First-principles data

r2SCAN+rVV10 predicts that Ga2Al2NSb3 (No. 156) (at the lattice parameters of Ga2Al2NAs3) has a N(E) within ~0.2 eV of E_F of 0.118 states/eV per atom. SCAN predicts that CsCl-type ScCu has a N(E) within ~0.2 eV of E_F of 0.614 states/eV per atom and an average Fermi velocity of 5.544 10⁵ m/s. SCAN predicts that ordered Ti0.25Zr0.75Co (No. 47) has a N(E) within ~0.2 eV of E_F of 1.118 states/eV per atom. HSE12 predicts that Sb5Se2 (No. 139) (remark: doubtful) has a N(E) within ~0.2 eV of E_F of 0.478 states/eV per atom. r2SCAN-L predicts that CaPtN (No. 131) has a N(E) within ~0.2 eV of E_F of 0.313 states/eV per atom. DFT (PBEsol) gives ZrCu2Sn (No. 194) (biaxial ε_∥ = -2.4%, (0001) plane) a N(E) within ~0.2 eV of E_F of 0.203 states/eV per atom, an E_strain of 17.43 meV/atom and a mean in-plane normal stress in the tension-positive convention of -7.045 GPa. DFT-LDA predicts that MoSiO2 (P3m1) has a N(E) within ~0.2 eV of E_F of 0.341 states/eV per atom and an average Fermi velocity of 5.563 10⁵ m/s. DFT (PBEsol) predicts that CoPt2Ni5 (No. 65) (at the lattice parameters of CoFe2Ni5) has a N(E) within ~0.2 eV of E_F of 1.286 states/eV per atom, a degree of spin polarisation around E_F of -57.30 % and a highest spin moment of any atom of 1.566 μ_B. DFT-LDA gives MnPd2Li (No. 225) (at the lattice parameters of MnPd2Ga) a N(E) within ~0.2 eV of E_F of 0.324 states/eV per atom, an average Fermi velocity of 5.591 10⁵ m/s, a degree of spin polarisation around E_F of -6.61 % and a highest spin moment of any atom of 3.688 μ_B. optB88-vdW gives Pd2CuSn4 (No. 166) (biaxial ε_∥ = +1%, (11-20) plane) a N(E) within ~0.2 eV of E_F of 0.384 states/eV per atom. AM05 predicts that CsRbIrCl4Br2 (I-4m2) (+1.2% biaxial strain in the (001) plane) (remark: doubtful: the average over energy may be far from the value at the Fermi level itself, and can even change the other way) has a N(E) within ~0.2 eV of E_F of 0.843 states/eV per atom. DFT (PBEsol) predicts that In4Bi (No. 164) (under +3.6% shear between [0001] and [11-20]) has a N(E) within ~0.2 eV of E_F of 0.423 states/eV per atom, an E_strain of 1.421 meV/atom and a tangential stress of 0.426 GPa. HSE06 hybrid DFT gives MoRu6Co3 (No. 156) (ε_biax = +3% in the (10-10) plane, all other strains zero) a N(E) within ~0.2 eV of E_F of 0.554 states/eV per atom, a degree of spin polarisation around E_F of 5.87 % and a highest spin moment of any atom of 2.352 μ_B. HSEsol+SOC gives MgHfPtZn (No. 131) a N(E) within ~0.2 eV of E_F of 0.310 states/eV per atom. HSE06 hybrid DFT gives Ga5AsSe4 (Immm) a N(E) within ~0.2 eV of E_F of 0.268 states/eV per atom. WC gives Ga2PtNiN (No. 123) (at p = 10 GPa) a N(E) within ~0.2 eV of E_F of 0.369 states/eV per atom. LAK gives TaTi4W5 (No. 123) a N(E) within ~0.2 eV of E_F of 1.427 states/eV per atom. DFT (PBEsol) gives FeIr6Cu (No. 123) (-1.2% uniaxial strain parallel to [110]) a N(E) within ~0.2 eV of E_F of 1.329 states/eV per atom, a degree of spin polarisation around E_F of 18.82 %, a highest spin moment of any atom of 2.342 μ_B, an E_strain of 2.764 meV/atom and a uniaxial stress (tension positive) of -5.318 GPa. DFT-LDA predicts that NiAlGe (No. 216) has a N(E) within ~0.2 eV of E_F of 0.333 states/eV per atom and an average Fermi velocity of 9.048 10⁵ m/s. r2SCAN meta-GGA predicts that Ga5N2PAs2 (No. 160) (biaxial ε_∥ = -0.8%, (0001) plane) has a N(E) within ~0.2 eV of E_F of 0.055 states/eV per atom, an E_strain of 1.487 meV/atom and a mean in-plane normal stress in the tension-positive convention of -1.674 GPa. MS-B86bl predicts that AgCu3 (No. 59) has a N(E) within ~0.2 eV of E_F of 0.301 states/eV per atom. DFT (PBEsol) gives Heusler TiFe2Sn (Fm-3m) a N(E) within ~0.2 eV of E_F of 0.270 states/eV per atom, an average Fermi velocity of 1.531 10⁵ m/s, an arithmetic mean of the Voigt and Reuss shear moduli of 117.5 GPa, a Young's modulus (Voigt–Reuss–Hill average) of 296.7 GPa, an elastic modulus C11 of 359.8 GPa and an elastic modulus C12 of 131.9 GPa. DFT (PBEsol) predicts that NbMoN2 (No. 164) has a N(E) within ~0.2 eV of E_F of 0.388 states/eV per atom and an average Fermi velocity of 6.119 10⁵ m/s. r2SCAN meta-GGA gives MnIn (No. 123) a N(E) within ~0.2 eV of E_F of 0.616 states/eV per atom, an average Fermi velocity of 4.916 10⁵ m/s, a degree of spin polarisation around E_F of -41.89 %, an arithmetic mean of the Voigt and Reuss shear moduli of 35.31 GPa, a Young's modulus (Voigt–Reuss–Hill average) of 86.89 GPa and an elastic modulus C11 of 99.18 GPa.